* Cs2PdTeO6 (P-3m1): LDA calculated E_g 2.3 eV
* Ta5NbC3 (P31m), on the lattice of Hf5NbC3: SCAN+rVV10 calculated E_g 0.0 eV
* monoclinic Si5S6 (C2/m, #12), -1.6% strain applied along the [100] axis: r²SCAN calculated E_g 0.0 eV
* rhombohedral Al3RhHg2 (R-3m, #166), at p = 10 GPa: HSEsol calculated E_g 0.0 eV
* monoclinic Y3Ga2N5 (C2/m, #12): MS1 calculated E_g 1.7 eV
* trigonal AlIn5B2N8 (P3m1, #156), at p = 3 GPa: HSE calculated E_g 0.8 eV
* tetragonal BiSn2Au4Sb (I-4m2, #119): rMS-RPBEl calculated E_g 0.0 eV
* Ti12CO3N2 (Cmm2), at 5 GPa: HSE calculated E_g 0.0 eV
* ZnTe (P42/mnm): HSE calculated E_g 2.4 eV [experiment: ZnTe (F-43m): band gap 2.3 eV (300 K)]
* orthorhombic Al4Se4TeS (Pmm2, #25), (100) in-plane biaxial strain of +1.5%: mBJ calculated E_g 3.1 eV
* MnNiSn4 (P4/mmm): BEEF-vdW (remark: not the ground state) calculated E_g 0.0 eV
* triclinic C10H4Cl2N2S (P-1, #2): LDA calculated E_g 1.6 eV
* monoclinic AlCuSSe (Pc, #7), P1 ordered phase, 50% dissimilar pairs: HSE calculated E_g 2.7 eV
* tetragonal GaInTi2 (P4/mmm, #123): HSE calculated E_g 0.0 eV
* trigonal RhV2S4Se2 (P3m1, #156): r2SCAN+rVV10 calculated E_g 0.0 eV
* monoclinic SnPTe3 (P21/m, #11), using the SnAsTe3 cell parameters: HSE calculated E_g 0.0 eV
* CoPt3Al2 (P4mm): GGA-PBEsol calculated E_g 0.0 eV
* tetragonal Cu3WTi4 (P4/mmm, #123): mBEEF calculated E_g 0.0 eV
* rhombohedral GaInMgSiO6 (R3, #146): HSE12s calculated E_g 5.2 eV
* Hf2NiCu3AlGa (P3m1), +1.5% biaxial strain in the (0001) plane: vdW-DF-cx calculated E_g 0.0 eV
* orthorhombic CO2 (Pbcn, #60), (100) in-plane biaxial strain of -1.5%: r²SCAN calculated E_g 7.2 eV
* orthorhombic HgInLaS3 (Cmcm, #63), +0.5% strain applied along the [100] axis: HSE calculated E_g 1.3 eV
* triclinic C6H8O4 (P1, #1), at p = 1 GPa: TASK calculated E_g 3.8 eV
* orthorhombic Ag3RbI6 (Cmmm, #65), at p = 1.5 GPa: HSE calculated E_g 0.0 eV
* orthorhombic Sn2MgAs2 (Cmc21, #36), +2% strain applied along the [100] axis: HSE calculated E_g 0.0 eV
* tetragonal InCs2H5 (P4/mmm, #123), -1% strain applied along the [110] axis: TASK calculated E_g 3.5 eV
* Sn2SiGeO8 (I-4m2): DSH calculated E_g 4.7 eV
* triclinic As5P3 (P1, #1), P1 ordered phase, 75% dissimilar pairs: HSE06+D3(BJ) calculated E_g 0.4 eV
* tetragonal InY4Te2S (I4/mmm, #139): HSE calculated E_g 0.0 eV
* RhSi2 (Fm-3m), on the lattice of RhGe2: HSE calculated E_g 0.0 eV
* orthorhombic HgAg2SiS4 (Pmn21, #31), (001) in-plane biaxial strain of -3%: evGW0@r2SCAN calculated E_g 1.7 eV
* tetragonal AgCoTi (I4mm, #107), at p = 7.5 GPa: PBEsol+DMFT calculated E_g 0.0 eV